First-principles data

1. Tl₃IClF (P2₁/m): r2SCAN+rVV10 mean net atomic charge of Tl from Bader analysis 0.70 e, mean net atomic charge of I from Bader analysis -0.59 e, mean net atomic charge of Cl from Bader analysis -0.72 e, mean net atomic charge of F from Bader analysis -0.80 e
2. LaNi₂Au₃ (Imm2): r2SCAN mean net atomic charge of La from Bader analysis 1.61 e, mean net atomic charge of Ni from Bader analysis -0.01 e, mean net atomic charge of Au from Bader analysis -0.53 e
3. C₁₅H₁₂S₄ (P2₁2₁2): r2SCAN+rVV10 mean net atomic charge of C from Bader analysis -0.11 e, mean net atomic charge of H from Bader analysis 0.08 e, mean net atomic charge of S from Bader analysis 0.18 e
4. MgHfZr₂N (P4/mmm): r2SCAN mean net atomic charge of Mg from Bader analysis 1.45 e, mean net atomic charge of Hf from Bader analysis 0.01 e, mean net atomic charge of Zr from Bader analysis 0.41 e, mean net atomic charge of N from Bader analysis -2.27 e
5. Ta₆CoAs₂ (P6̄2m): r2SCAN mean net atomic charge of Ta from Bader analysis 0.75 e, mean net atomic charge of Co from Bader analysis -1.45 e, mean net atomic charge of As from Bader analysis -1.53 e
6. BaGeSe₃ (P2₁/c): r2SCAN+rVV10 mean net atomic charge of Ba from Bader analysis 1.51 e, mean net atomic charge of Ge from Bader analysis 0.98 e, mean net atomic charge of Se from Bader analysis -0.83 e
7. CaYCu₂Si₂ (P3̄m1): r2SCAN mean net atomic charge of Ca from Bader analysis 1.42 e, mean net atomic charge of Y from Bader analysis 1.77 e, mean net atomic charge of Cu from Bader analysis -0.65 e, mean net atomic charge of Si from Bader analysis -0.95 e
8. Cu₃Zn (P6₃/mmc): r2SCAN mean net atomic charge of Cu from Bader analysis -0.08 e, mean net atomic charge of Zn from Bader analysis 0.23 e